Calculated properties

| Crystal | System | Functional | Remark | Relaxation volume for q = -1, E_F at the VBM [Å^3] | Trace of the relaxation volume tensor for q = -1, E_F at the CBM [Å^3] | Sensitivity of the defect formation energy to biaxial tensile strain in the (001) plane, charge state -1, electron chemical potential at the VBM [meV/%] | Strain coefficient of the formation energy for uniaxial stress along [100], tension positive, charge state q = -1, E_F = VBM [meV/%] |
|---|---|---|---|---|---|---|---|
| monoclinic ZrO2 | complex of Si on the Zr site and La on the Zr site, ground-state configuration in each charge state | DFT (r2SCAN) | not checked against measurements | 14.5 | 14.4 | -144 | -166 |